DFT results

RPBE//rev-vdW-DF2 gives AlH2/Mo(110) (remark: the same calculation in rev-vdW-DF2 missed its lab check; some starts fell apart, so it may be short-lived) a formation energy relative to Al(s) and H2(g) of -1.07 eV.

r²SCAN gives interstitial O in amorphous In-Ga-Zn oxide (In:Ga:Zn = 1:1:2) (at a site where it rests at charge 0 as a peroxide ion, with O bonded to Ga at 2.14 Å, Zn at 2.16 Å, In at 2.22 Å, and O bonded to Ga at 1.91 Å, Zn at 2.10 Å, Zn at 2.11 Å, Fermi level at the conduction band minimum, against ½O2) (remark: a learned potential made the glass; not checked against measurements, and a related check on crystals missed; one site in one model) an energy of formation for charge state 0 of 0.93 eV and an energy of formation for charge state -2 of -0.39 eV.

RPBE//rev-vdW-DF2 gives atomic Al adsorbed on Al-terminated RuAl(100) precovered with 20.5 O per nm² (simulation cell of 1.07 nm² in the surface plane) (remark: the same calculation in rev-vdW-DF2 missed its lab check on clean surfaces; the surface itself rearranges; an adsorbed state may be short-lived; the layer has a lower arrangement that the search missed; may include a further rebuilding of the surface) a formation energy against Al(s) of -2.40 eV and a ΔE_ads relative to the clean surface (positive = weaker adsorption) of -3.13 eV.

HSE06 (relaxed in HSE06) gives an O-O dimer formed by self-trapped holes (peroxide, defect charge +2) in a-InGaZnO4 (on atoms within a few Å of an O site at the top of the valence band, originally bonded to Zn at 1.95 Å, Ga at 1.95 Å, Zn at 2.00 Å, In at 2.17 Å, Fermi level at the conduction band minimum, against the perfect film) (remark: a learned potential made the glass; not checked against measurements, and a related check on crystals missed; one site in one model) an energy of formation for charge state +2 of 3.75 eV.

r²SCAN predicts that a single O2 molecule in an interstitial position in amorphous 2:1 In-Zn oxide (adjacent to a void, where the charge 0 state is a triplet O2 molecule with no metal bound to either O, Fermi energy at the conduction band edge, relative to gaseous O2) (remark: a learned potential made the glass; not checked against measurements, and a related check on crystals missed; without dispersion; one site in one model) has an energy of formation for charge state 0 of 0.88 eV, an energy of formation for charge state -1 of 0.21 eV and an energy of formation for charge state -2 of -0.18 eV.

r²SCAN gives molecular N2 trapped interstitially in an amorphous In/Ga/Zn oxide, In:Ga:Zn = 2:2:1 (site next to a void, relaxing at q = 0 to an N2 molecule with no N–metal bonds, Fermi level at the CBM, referenced to gas-phase N2) (remark: a learned potential made the glass; not checked against measurements; without dispersion; one site in one model) an energy of formation for charge state 0 of 1.10 eV.

RPBE//rev-vdW-DF2 gives the Ta(NH2)(HI)I adsorbate on an ε-TaN(10-11) slab with N termination (remark: the same calculation in rev-vdW-DF2 missed its lab check; some starts fell apart, so it may be short-lived) a formation energy taking Ta(s), HI(g), NH3(g) and H2(g) as the reference states of -2.45 eV.

RPBE//rev-vdW-DF2 gives Ti(C2H4)F3 surface species on an Al3Ti(110) slab with aluminum termination (remark: the same calculation in rev-vdW-DF2 missed its lab check) a formation energy taking Ti(s), CH4(g), HF(g) and H2(g) as the reference states of -3.03 eV.

r²SCAN predicts that Cl on O's site in amorphous In-Zn oxide (In:Zn = 1:1) (at an O site originally bonded to Zn at 1.93 Å, In at 2.11 Å, In at 2.13 Å, In at 2.62 Å, Fermi level at the conduction band minimum, against ½Cl2 and ½O2) (remark: a learned potential made the glass; not checked against measurements; one site in one model; includes a lasting rearrangement of the glass) has an energy of formation for charge state +1 of 0.70 eV.

r2SCAN+rVV10//rev-vdW-DF2 predicts that acac adsorbed on Al/Ir-terminated IrAl(110) (acac: acetylacetonate) (remark: the same calculation in rev-vdW-DF2 missed its lab check) has a formation energy E_f with respect to gaseous CH4, H2O and H2 of 4.37 eV.

HSE06 (relaxed in HSE06) predicts that an interstitial O2 molecule in amorphous In-Ga-Zn oxide (In:Ga:Zn = 5:1:3) (mean over sites beside voids, Fermi level at the conduction band minimum, against O2 gas) (remark: a learned potential made the glass; not checked against measurements, and a related check on crystals missed; without dispersion) has an energy of formation for charge state 0 of 1.11 eV, an energy of formation for charge state -1 of 0.57 eV and an energy of formation for charge state -2 of 0.49 eV.

r2SCAN+rVV10//rev-vdW-DF2 predicts that CCC adsorbed on Si-terminated Mo5Si3(110) (remark: the same calculation in rev-vdW-DF2 missed its lab check) has a formation energy relative to CH4(g) and H2(g) of 5.53 eV.

RPBE//rev-vdW-DF2 gives OH(ads) on NiAl(110) with Al/Ni termination (remark: the same calculation in rev-vdW-DF2 missed its lab check) a formation energy relative to H2O(g) and H2(g) of -0.25 eV.

r2SCAN+rVV10//rev-vdW-DF2 predicts that the Mo2N(001) slab (β phase, Mo/N termination) with Mo(HCl)NCl2 adsorbed (remark: the same calculation in rev-vdW-DF2 missed its lab check; a bond is so stretched that an adsorbate may be little more than its pieces) has a formation energy taking Mo(s), HCl(g), NH3(g) and H2(g) as the reference states of -3.74 eV.

HISS gives F_O in amorphous In-Zn oxide (In:Zn = 5:1) (O site, pre-defect bonds to In of 2.04/2.11/2.15 Å, EF = EC, vs. ½F2 and ½O2) (remark: a learned potential made the glass; not checked against measurements; one site in one model) an energy of formation for charge state +1 of -1.35 eV.

rev-vdW-DF2 predicts that SiH2N(CH3)2 adsorbed on Si-terminated ZrSi2(021) (axes c < a < b) (remark: this method missed its lab check) has a formation energy relative to CH4(g), NH3(g), SiH4(g) and H2(g) of 0.26 eV.